Q: What does HSE give for a neutral Sb vacancy (site 1 of 4) in InGa4AlSb6 in Cm (36-atom cell)?
A: The calculated ε(lowest unoccupied) − ε(highest occupied) is 0.000 eV.

Task: estimate the r²SCAN result for a chlorine dopant on an oxygen site (Cl_O) (2-fold site) in SrV3O7 in Pmmn (x_Cl = 7.14%).
Answer: calculated ε(lowest unoccupied) − ε(highest occupied) 1.096 eV

Task: estimate the HSE result for an antimony dopant on a tin site (SbSn) in Y4CSn2 in I4/mmm (1 out of 10).
Answer: calculated ε(lowest unoccupied) − ε(highest occupied) 0.000 eV

Q: What does r²SCAN give for a neutral missing selenium atom (VSe) (next to 1 Mn and 2 Pt) in a sheet of MnPt2Se6 (supercell of 27 atoms) (remark: doubtful: the moment doesn't fit the electron count, so bands are partly filled on this k-mesh)?
A: The calculated ε(lowest unoccupied) − ε(highest occupied) is 0.000 eV.

Task: estimate the GGA-PBEsol result for a cadmium dopant on a copper site (CdCu) in CuInTe2 in Pmn2_1 (1 out of 8).
Answer: calculated ε(lowest unoccupied) − ε(highest occupied) 0.000 eV

Q: What does DFT-LDA give for a molybdenum dopant on a hafnium site (MoHf) in 1T-HfSe2 (1 out of 9) (remark: doubtful: the moment doesn't fit the electron count, so bands are partly filled on this k-mesh)?
A: The calculated ε(lowest unoccupied) − ε(highest occupied) is 0.000 eV.

Task: estimate the DFT-LDA result for a neutral missing silicon atom (VSi) in SnGe10Si in P3m1 (supercell of 48 atoms).
Answer: calculated ε(lowest unoccupied) − ε(highest occupied) 0.000 eV

Q: What does HSE give for the neutral oxygen self-interstitial (O_i) in K4ThO4 in C2/m (supercell of 27 atoms)?
A: The calculated ε(lowest unoccupied) − ε(highest occupied) is 0.178 eV, the total magnetic moment per cell is 2 μ_B and the largest atomic spin magnetic moment is 0.943 μ_B.

Q: What does r2SCAN+rVV10 give for an iron dopant on a silicon site (FeSi) (site 2 of 2) in SiO2 in Ibam (1 out of 12)?
A: The calculated ε(lowest unoccupied) − ε(highest occupied) is 0.296 eV.

Task: estimate the HSE result for a neutral tin-on-lead antisite (SnPb) (site 1 of 2) in SnPbS2 in Pmmm (supercell of 24 atoms).
Answer: calculated ε(lowest unoccupied) − ε(highest occupied) 0.056 eV

Task: estimate the PBEsol+U result for a cobalt dopant on a tin site (CoSn) in rocksalt SnSe (x_Co = 12.5%) (remark: doubtful: the moment doesn't fit the electron count, so bands are partly filled on this k-mesh).
Answer: calculated ε(lowest unoccupied) − ε(highest occupied) 0.000 eV

Q: What does HSE give for In5Al2SiSb6 in P1 (short dopant–dopant distance)?
A: The calculated ε(lowest unoccupied) − ε(highest occupied) is 0.000 eV.

Q: What does HSE give for an indium dopant on a germanium site (InGe) (site 4 of 12) in ordered Ge0.75Si0.25 in R3m (1 out of 36)?
A: The calculated ε(lowest unoccupied) − ε(highest occupied) is 0.000 eV.

Q: What does GGA-PBEsol give for the neutral bismuth self-interstitial (Bi_i) in CsMg4SbBi2 in P4/mmm (supercell of 32 atoms)?
A: The calculated ε(lowest unoccupied) − ε(highest occupied) is 0.000 eV.

Q: What does mBEEF give for a manganese dopant on an arsenic site (MnAs) in CdAs2 in I4_122 (1 out of 16)?
A: The calculated ε(lowest unoccupied) − ε(highest occupied) is 0.000 eV.

Task: estimate the PBEsol+U+SOC result for Ga5Al3N7P in P3m1.
Answer: calculated ε(lowest unoccupied) − ε(highest occupied) 0.000 eV

Q: What does SCAN+rVV10 give for Ga7P4Sb3 in Cm?
A: The calculated ε(lowest unoccupied) − ε(highest occupied) is 0.000 eV.

Q: What does PBE0-1/3 give for a neutral Ga-on-As antisite in GaAlPAs in Pmm2 (32-atom cell)?
A: The calculated ε(lowest unoccupied) − ε(highest occupied) is 0.000 eV.

Task: estimate the HSE result for a neutral arsenic-on-aluminum antisite (AsAl) in ordered In0.75Al0.25As0.5Sb0.5 in Fmm2 (supercell of 32 atoms).
Answer: calculated ε(lowest unoccupied) − ε(highest occupied) 0.182 eV

Task: estimate the HSE result for a rhenium dopant on a bismuth site (ReBi) in MgBi2O6 in P4_2/mnm (1 out of 8).
Answer: calculated ε(lowest unoccupied) − ε(highest occupied) 0.000 eV

Task: estimate the DD-RSH-CAM result for a neutral tantalum-on-lithium antisite (TaLi) in LiTaCoAl in F-43m (supercell of 32 atoms) (remark: doubtful: the moment doesn't fit the electron count, so bands are partly filled on this k-mesh).
Answer: calculated ε(lowest unoccupied) − ε(highest occupied) 0.000 eV, total magnetic moment per cell 7.498 μ_B and largest atomic spin magnetic moment 2.007 μ_B

Q: What does HSE give for O substituting for F in RbAgPtF6 in P312 (16.7% O)?
A: The calculated ε(lowest unoccupied) − ε(highest occupied) is 2.131 eV, the total magnetic moment per cell is 1 μ_B and the largest atomic spin magnetic moment is 0.477 μ_B.

Q: What does GGA-PBEsol give for Cl substituting for Te (3-fold site) in AsTe2 in C2/m (1 in 24)?
A: The calculated ε(lowest unoccupied) − ε(highest occupied) is 0.000 eV.

Q: What does HSE give for V substituting for Ti in CdTiO3 in Pmc21 (1 in 8)?
A: The calculated ε(lowest unoccupied) − ε(highest occupied) is 2.751 eV, the total magnetic moment per cell is 1 μ_B and the largest atomic spin magnetic moment is 0.810 μ_B.